Simulation summary

DFT-r2SCAN run on SrCd2Te2O7 (space group C2) finished: net magnetization = 0.00 μB per atom
DFT-r2SCAN run on Nb2SiO4 (space group Fd-3m) finished: net magnetization = 0.00 μB per atom
DFT-r2SCAN run on Mn8Cu3Ga5 (space group P4/mmm) finished: net magnetization = 0.00 μB per atom
r2SCAN+rVV10 run on InWO (space group P-3) finished: net magnetization = 0.00 μB per atom